Computed values

Calculations on Zn$_3$CdSTe$_3$ (Pm, monoclinic) with Stillinger-Weber (force field) (remark: without LO-TO splitting) yield a highest-frequency Γ mode without LO–TO splitting of 414 cm-1.